revTPSS predicts that Ag₃KO₆Rb₂ (space group P2/m, no. 10) (remark: doubtful: it includes the strain energy of another functional's geometry) has an energy of mixing from RbAgO2 and KAgO2 in the Pmmm structure of 2.019 meV/atom.